{"formula": "carbon", "sg": "Fd-3m", "case": "Pd_{C}, q = -1, 3 unpaired spins", "xc": "r²SCAN", "Pd-C bond length (4 nearest C atoms) [Å]": 1.87, "stretching force constant between palladium and each of its 4 nearest carbon atoms [eV/Å²]": 24.8}